Simulation summary

We ran HISS on hexagonal MgNi2Te3 (space group P6322) (+1.6% biaxial strain in the (0001) plane) and found that its density of electronic states g(E) within roughly 0.4 eV on either side of the Fermi level is 0.387 states/eV per atom, its ΔE vs. the undeformed cell is 3.786 meV/atom and its mean biaxial stress (tension positive) is 1.901 GPa.
When BaSrSi4 (space group P6/mmm) is calculated with OFR2, the density of electronic states g(E) within roughly 0.4 eV on either side of the Fermi level is 0.515 states/eV per atom.
When monoclinic Ni7Pd2Pt2 (space group C2/m) (on the lattice of Co2Pt2Ni7) is calculated with DFT (PBEsol), the density of electronic states g(E) within roughly 0.4 eV on either side of the Fermi level is 1.449 states/eV per atom, the spin polarisation in the vicinity of the Fermi level is -44.89 % and the maximum local spin moment is 0.670 μ_B.
We ran hybrid DFT (HSE06) on trigonal C8HfSi3W4 (space group P3m1) (+1.5% biaxial strain in the (0001) plane) and found that its density of electronic states g(E) within roughly 0.4 eV on either side of the Fermi level is 0.329 states/eV per atom.
When PdGa5 (space group I4/mcm) (+4.5% shear strain between [110] and [001]) is calculated with vdW-DF-cx, the density of electronic states g(E) within roughly 0.4 eV on either side of the Fermi level is 0.270 states/eV per atom.
When orthorhombic Se8VW3 (space group Pmm2) (-1.5% biaxial strain in the (010) plane, other dimensions held) is calculated with rev-vdW-DF2, the density of electronic states g(E) within roughly 0.4 eV on either side of the Fermi level is 0.360 states/eV per atom, the ΔE vs. the undeformed cell is 6.614 meV/atom and the mean biaxial stress (tension positive) is -3.529 GPa.
When rhombohedral Pd3Te8 (space group R-3) (+2.4% uniaxial strain along [0001], other dimensions held) is calculated with DFT (r2SCAN), the density of electronic states g(E) within roughly 0.4 eV on either side of the Fermi level is 0.524 states/eV per atom, the ΔE vs. the undeformed cell is 4.947 meV/atom and the uniaxial stress (tension positive) is 2.451 GPa.
We ran r2SCAN+D3(BJ) on TaW3Se8 (space group Pmm2) and found that its density of electronic states g(E) within roughly 0.4 eV on either side of the Fermi level is 0.257 states/eV per atom.